DFT results

According to HSE06 hybrid DFT, LuAgOTe [No. 100] has a calculated band gap of 1.69 eV. At the r2SCAN meta-GGA level, CaFe<sub>2</sub>N<sub>3</sub> [No. 36] shows a calculated band gap of 0.00 eV.